First-principles data

Formula	Symmetry	System	Method	DOS within ~0.2 eV of E_F [states/eV per atom]	Energy difference ΔE with respect to the unstrained lattice [meV atom⁻¹]	avg. in-plane stress (+ = tension) [GPa]
LaZnAl	Imm2, orthorhombic	biaxial ε_∥ = +1%, (001) plane	DFT (r2SCAN)	0.405	1.570	1.151